DFT results

| formula | functional | average lattice thermal conductivity at 300 K [W/m·K] | isotopically pure lattice thermal conductivity κ_pure at 300 K, averaged over x, y and z [W/m·K] | observed |
|---|---|---|---|---|
| zinc-blende ZnSe | PET-OMat-S (machine-learned potential) | 15.76 | 16.60 | thermal conductivity 18 W/(m K) (polycrystal, CVD) |